formula & symmetry & system & theory & remark & result \\
\hline
beta-Si$_{3}$N$_{4}$ & - & Si-site Os, net spin 1 μB at charge -1 and 0 μB at charge -2, in a metastable form at charge -2 & DD-r2SCAN & one charge is never the lowest (negative U); a lower electronic state was found; such values missed their lab check & E$_{rel}$ (q = -1, from the q = -2 geometry) 0.83 eV; Huang–Rhys factor for lattice relaxation after the charge-state change -2 → -1, evaluated in charge state -1 23; effective harmonic phonon energy of the q = -1 potential energy curve in the -1/-2 configuration coordinate diagram 29 meV; E$_{rel}$ (q = -2, from the q = -1 geometry) 0.78 eV; Huang–Rhys factor for lattice relaxation after the charge-state change -1 → -2, evaluated in charge state -2 21; effective harmonic phonon energy of the q = -2 potential energy curve in the -1/-2 configuration coordinate diagram 29 meV \\
4H-SiC & P6$_{3}$mc, #186 & complex of Si-site B and a C vacancy, on the hexagonal site of C and the quasi-cubic site of Si, net spin 0 μB at charge +1 and 1 μB at charge 0, in a metastable form at charge +1 & HISS & such values missed their lab check & E$_{rel}$ (q = +1, from the q = 0 geometry) 0.56 eV; Huang–Rhys factor for lattice relaxation after the charge-state change 0 → +1, evaluated in charge state +1 12; effective harmonic phonon energy of the q = +1 potential energy curve in the +1/0 configuration coordinate diagram 40 meV; E$_{rel}$ (q = 0, from the q = +1 geometry) 0.51 eV; Huang–Rhys factor for lattice relaxation after the charge-state change +1 → 0, evaluated in charge state 0 11; effective harmonic phonon energy of the q = 0 potential energy curve in the +1/0 configuration coordinate diagram 40 meV \\
monoclinic HfO2 & P21/c & interstitial Co, net spin 1 μB at charge 0 and 0 μB at charge -1 & HISS & a lower electronic state was found; such values missed their lab check & E$_{rel}$ (q = 0, from the q = -1 geometry) 1.03 eV; Huang–Rhys factor for lattice relaxation after the charge-state change -1 → 0, evaluated in charge state 0 30; effective harmonic phonon energy of the q = 0 potential energy curve in the 0/-1 configuration coordinate diagram 28 meV; E$_{rel}$ (q = -1, from the q = 0 geometry) 1.06 eV; Huang–Rhys factor for lattice relaxation after the charge-state change 0 → -1, evaluated in charge state -1 30; effective harmonic phonon energy of the q = -1 potential energy curve in the 0/-1 configuration coordinate diagram 29 meV \\
α-quartz SiO$_{2}$ & P3$_{2}$21, #154 & Si-site Pd, net spin 1 μB at charge +1 and 2 μB at charge 0 & HSE06 hybrid DFT & the spin is unsure; a lower state was found; such values missed their lab check & E$_{rel}$ (q = +1, from the q = 0 geometry) 0.90 eV; Huang–Rhys factor for lattice relaxation after the charge-state change 0 → +1, evaluated in charge state +1 30; effective harmonic phonon energy of the q = +1 potential energy curve in the +1/0 configuration coordinate diagram 21 meV; E$_{rel}$ (q = 0, from the q = +1 geometry) 1.16 eV; Huang–Rhys factor for lattice relaxation after the charge-state change +1 → 0, evaluated in charge state 0 33; effective harmonic phonon energy of the q = 0 potential energy curve in the +1/0 configuration coordinate diagram 28 meV \\
Si-I & - & Se-vacancy complex, net spin 1 μB at charge +1 and 2 μB at charge 0 & DD-r2SCAN & the spin is unsure; such values missed their lab check & E$_{rel}$ (q = +1, from the q = 0 geometry) 0.19 eV; Huang–Rhys factor for lattice relaxation after the charge-state change 0 → +1, evaluated in charge state +1 14; effective harmonic phonon energy of the q = +1 potential energy curve in the +1/0 configuration coordinate diagram 14 meV; E$_{rel}$ (q = 0, from the q = +1 geometry) 0.23 eV; Huang–Rhys factor for lattice relaxation after the charge-state change +1 → 0, evaluated in charge state 0 16; effective harmonic phonon energy of the q = 0 potential energy curve in the +1/0 configuration coordinate diagram 14 meV \\